the reaction CHC(O)O* + O* → CC(O)O* + OH* on Ru(10-15) / optB88-vdW//rev-vdW-DF2 (remark: the same calculation in rev-vdW-DF2 missed its lab check) / ΔE‡ from the separately adsorbed reactants 1.71 eV
Ru at the Σ5 (310)[001] symmetric tilt grain boundary in bcc Mo, substituting for Mo, 6.37 solute atoms per nm² / LAK + Landauer transport (remark: the same calculation in r2SCAN missed its lab check on pure metals' clean boundaries; may not be converged) / ΔγGB (specific resistance change from the clean GB) 0.1 fΩ m² / specific resistance (resistance × area) 0.803 fΩ m² / mean probability of electron backscattering at the interface 48.7 % / ballistic Landauer conductance per unit area 0.6072 ×10¹⁵ S/m²